Simulation summary

Task: estimate the LAK on r²SCAN geometries result for an O atom (bonded to 2 Ga and 1 Zn at 1.87 to 1.98 Å) in gallium zinc oxide (amorphous, 1 Ga per 2 Zn) (quenched sample no. 4, free of defects) (remark: such values missed their lab check; a learned potential made the glass).
Answer: NQCC C_Q for ¹⁷O 3.49 MHz

Q: What does harmonic transition-state theory on rev-vdW-DF2 give for H loss from adsorbed CH₃CHCH₂ to give CH₂CHCH₂* and H* on the Al/Co termination of CoAl(110) after preadsorption of 6.6 AlCl/nm² (A = 0.91 nm²) (remark: this method missed its lab check on clean surfaces' barriers; an adsorbed state may be short-lived; the layer rearranges into a higher form than its reference, and a lower one may exist)?
A: The log10 of the reverse rate constant in s⁻¹ at 300 °C, per site at unit coverages is 2.7.

Task: estimate the TASK result for an O vacancy near the interface of amorphous HfO2 on amorphous SiO2 (2.0 Å into the amorphous HfO2 from interface 1) (remark: one site in one model; the defect moves or rebonds away from this site; a lower structure may be missing; the same calculation in HSE06 missed its lab check).
Answer: E_t − E_v (+2/0), a-HfO₂ 3.58 eV

Task: estimate the r²SCAN on HSE06 geometries result for a defect pair of Mg on the Si site and Cl on the C site in 4H-silicon carbide (P6₃mc) (4H polytype, charge 0, spin 1/2, on the hexagonal site of C and the quasi-cubic site of Si, about C1 symmetry, nucleus: Si with 3 C at 1.83 Å, 1 Cl at 2.47 Å and 3 Si at 2.61 to 2.64 Å, with the most spin) (remark: the isotropic part lacks core polarization).
Answer: isotropic hyperfine interaction with the ²⁹Si nucleus -130 MHz and axial component b of the ²⁹Si hyperfine tensor (A∥ = a + 2b) -46.3 MHz

Task: estimate the optB88-vdW//rev-vdW-DF2 result for Ti(CH₃)Cl₂(ads) → Ti(CH₃)Cl(ads) + Cl(ads) on TiN(100) with mixed N/Ti termination (remark: the same calculation in rev-vdW-DF2 missed its lab check).
Answer: reaction barrier measured from the adsorbed reactant 0.95 eV

Q: What does DFT-r2SCAN give for an In atom (bonded to 5 O; 2.57 Å from the defect) at interstitial H (charge +1; as a hydroxyl; nearest metals In at 2.6 Å, In at 2.7 Å, In at 2.8 Å, Zn at 3.0 Å and In at 3.1 Å) in indium zinc oxide (amorphous, 1 In per 1 Zn) (remark: not checked against measurements; a learned potential made the glass; without the cell's charged background, about 0.2 eV higher per unit of positive charge; with the core hole its sign may differ)?
A: The In 1s binding energy shift in the initial-state approximation, relative to the In mean in the pristine film is 0.60 eV and the initial-state In 1s core-level shift (CLS) from the same atom's binding energy in the pristine structure is 0.16 eV.

Task: estimate the binary-encounter-Bethe (BEB) theory on G0W0 levels//ωB97X-D3(BJ) result for gaseous B(SiH3)Cl2 (name: dichloro(silyl)borane) (remark: not checked against measurements).
Answer: 100 eV total electron ionisation (EI) cross-section 12.3 Å², 200 eV total electron ionisation (EI) cross-section 9.30 Å², 500 eV total electron ionisation (EI) cross-section 5.25 Å² and 1000 eV total electron ionisation (EI) cross-section 3.13 Å²

Task: estimate the DFT-r2SCAN result for Mn_Sc substitutional defect at the coincidence-site interface of Al₃Sc(111) and TiN(111), the latter N-terminated (A = 0.87 nm² per solute, coincidence lattice of 1:4 surface meshes, azimuthal rotation 0°, TiN strained by -3.4% and -3.4%) (remark: this method missed its lab check; an idealized interface, with no sites tried inside the TiN; the conductor would break within itself first).
Answer: free-surface minus interface segregation energy per solute atom (Rice-Wang, negative = embrittling), with the solute on the Al₃Sc fracture surface -0.27 eV and change in Griffith work of interfacial separation due to the solute, per unit area, solute on the Al₃Sc free surface after cleavage -0.05 J/m2

Q: What does rev-vdW-DF2 give for dissociation of adsorbed cyclo[C(CH₃)(SiCl₃)CHCHCHCH] into adsorbed MeCp and adsorbed SiCl₃ on Si-terminated HfSi(210), with axes b < c < a?
A: The breaking C-Si bond distance at the TS is 2.37 Å, the rigid-slab imaginary frequency at the first-order saddle point, given as a positive number is 183 1/cm, the Bader charge on the adsorbate in the transition state (net) is -1.39 e and the zero-point energy correction to the forward activation energy is -0.06 eV.

Task: estimate the TASK on r²SCAN geometries result for InSb (F-43m) with Te on 3.12% of the Sb sites (4.5×10²⁰ cm⁻³) (periodic array of neutral dopants, at the undoped r2SCAN+rVV10 lattice, no spin-orbit coupling) (remark: not checked against measurements; the sampled k-points may miss some valleys).
Answer: E_F − E_C 0.995 eV

Task: estimate the scalar-relativistic ωB97M-V result for a pair of neutral Tc and Re atoms in vacuum (lowest electronic state found, head-on collision, vs. center-of-mass energy) (remark: not checked against measurements; lacks spin-orbit coupling, which matters here).
Answer: classical turning point at 1 eV 1.715 Å, classical turning point at 3 eV 1.655 Å, classical turning point at 10 eV 1.533 Å, classical turning point at 30 eV 1.369 Å and classical turning point at 100 eV 1.154 Å

Q: What does DFT-HSE06 give for a defect pair of a N vacancy and O on the N site in β-silicon nitride (N sites: CN = 3 to Si, d_avg = 1.73 Å, and CN = 3 to Si, d_avg = 1.74 Å, M = 0 μB (q = +2), 1 μB (q = +1), metastable at q = +1) (remark: one charge is never the lowest (negative U); the pair isn't bound at some charges; from an extrapolated curve; such barriers missed their lab check, and real ones can be far lower)?
A: The classical electron capture barrier at charge +2 from the configuration coordinate diagram is 1.11 eV.

Q: What does LAK on r²SCAN geometries give for an O atom (bonded to 4 In; 2.47 Å from the defect) at interstitial H (charge -1; as a hydroxyl; nearest metals Zn at 2.4 Å, In at 2.5 Å, Zn at 2.8 Å, Zn at 2.8 Å and Zn at 2.9 Å) in indium zinc oxide (amorphous, 2 In per 1 Zn) (remark: such values missed their lab check; a learned potential made the glass; it may ionize in a larger cell; metals trap two of the electrons, and in HSE06 such forms are almost never as stable as charge +1; includes a lasting rearrangement of the glass)?
A: The NQCC C_Q for ¹⁷O is 2.94 MHz.

Task: estimate the DFT-HSE06 result for a defect pair of H in an interstitial position and Zn on the Al site in α-aluminum oxide (R3̄c) (spin-polarized, total moment 0 μB at charge state 0 and 1 μB at charge state -1, not the lowest-energy structure but a metastable one at charge state 0) (remark: one charge is never the lowest (negative U); from an extrapolated curve; such values missed their lab check).
Answer: Franck–Condon shift d_FC in charge state -1, from the geometry of charge state 0 3.62 eV

Q: What does ωB97X-D3(BJ) give for the gas-phase abstraction Co(EtCp)2 + OH → Co(cyclo[C(CHCH3)CHCHCHCH])(EtCp) + H2O?
A: The partial atomic charge (Hirshfeld) on Co in product 1 is 0.22 e, the distance between the newly bonded O and H atoms in the second product is 0.96 Å, the Mayer bond order of the new O-H bond in the second product is 1.00 and the O Hirshfeld charge (product 2) is -0.33 e.

Task: estimate the r²SCAN with half a core hole result for an O atom (neighbours Ga at 1.83 Å (which has 4 O), Ga at 1.86 Å (4 O), Ga at 1.92 Å (5 O)) in amorphous In-Ga-Zn oxide (In:Ga:Zn = 2:3:1) (defect-free, quenched sample 8, 1 eV broadening, energy scale calibrated to ZnO's measured peak) (remark: not checked against measurements; a learned potential made the glass).
Answer: cross section at the 1st of 2 maxima in the O K-edge NEXAFS spectrum 1.46 Mb and peak absorption cross section at the oxygen K edge (2nd peak out of 2) 0.66 Mb

Task: estimate the rev-vdW-DF2 result for the reaction Si3H8* → SiH3SiH2* + SiH3* on Si-terminated CoSi2(111) precovered with 2.7 Me-amd per nm² (1.49 nm² cell, Me-amd: N,N'-dimethylacetamidinate) (remark: this method missed its lab check on clean surfaces' barriers; the layer has a lower arrangement that the search missed; the barrier may be too high, as the path starts above the reactants' lowest state; the layer rearranges into a higher form than its reference, and a lower one may exist).
Answer: reaction barrier measured from the adsorbed reactant 1.24 eV and apparent activation barrier, referenced to the gas-phase reactant 0.74 eV

Task: estimate the PBEsol at r²SCAN's lattice result for a defect pair of N on the O site and Li on the Mg site in rock salt magnesia (defect charge +3, Cs point symmetry).
Answer: average N–O bond length over 2 bonds to the defect N 1.380 Å and average Li–O bond length over 3 bonds to the defect Li 1.845 Å

Task: estimate the DFT-PBEsol result for perovskite (SrHfO₃)_8 containing 1 Hf-site In and 1 O-site F (most stable configuration found, fully relaxed, P1 symmetry, pseudocubic a ≤ b ≤ c) (remark: the same calculation in r2SCAN+rVV10 missed its lab check).
Answer: soft-mode frequency along the a axis 133 1/cm, b-axis soft-mode frequency 133 1/cm, soft-mode wavenumber along c 125 1/cm, fractional soft-mode contribution to ε_ion along a 0.11, Δε_soft/ε_ion along b 0.11 and ratio of the soft-mode dielectric strength to the ionic permittivity along c 0.14

Task: estimate the r²SCAN on HSE06 geometries result for a defect pair of Nb on the Zr site and Ga on the Zr site in monoclinic zirconium dioxide (charge +1, spin 1/2, about C1 symmetry, nucleus: O with 3 Zr at 2.04 to 2.20 Å, 2.73 Å from the atom with the most spin) (remark: a lower, rearranged state exists; in a test radical the isotropic part was over 25% off the all-electron value).
Answer: isotropic hyperfine parameter a for ¹⁷O -13.4 MHz and anisotropic ¹⁷O hyperfine coupling constant b (A∥ = a + 2b) -11.4 MHz

Task: estimate the RPBE//rev-vdW-DF2 result for CH₂CH(ads) → CH₂(ads) + CH(ads) on Ni₂Al₃(101̄1) with Al termination (remark: not checked against measurements).
Answer: reaction energy with each species adsorbed separately -1.32 eV

Q: What does rev-vdW-DF2 give for the band of the umbrella of CH3 bonded to C (2 modes per cell) at the reacting site before the step O-AlMe(OiPr)* + H2O → O-Al(OH)(OiPr)* + CH4 (earlier: AlMe2(OiPr) monomer binds at O-H and loses Me as CH4) on OH-terminated amorphous InGaZnO₄ (6.9 OH nm⁻²) (simulation cell of 1.2 nm²) (remark: not checked against measurements; one small patch, and a learned potential made the glass)?
A: The out-of-plane IR intensity per cell is 4.7 km/mol.

Q: What does ωB97M-V/SMD//B3LYP-D4 give for the first intermediate in the aqueous cleavage of the Si-O bond of Si(OPO(OH)2)(OSiH3)2-OSiH3 (a cluster model of SiO2) by HF2⁻ (3 further explicit waters, etchant at 1 mol/L, associative path; at this point: adduct)?
A: The Wiberg bond order between the central Si and the leaving O is 0.68.

Q: What does rev-vdW-DF2 give for an ordered monolayer of the thiol C6H5F9S (R-SH → RS* + H*, R = 1H,1H,2H,2H-perfluorohexyl, H* on a surface anion) on adsorbate-free monoclinic HfO₂(001) surface (remark: not checked against measurements; the surface may rebuild to a lower form; a small difference, which magnifies errors; at one density or more, includes a rearrangement of the surface)?
A: The incremental reaction energy per added molecule (1.90 → 2.53 nm⁻², negative if exothermic) is -1.7 eV.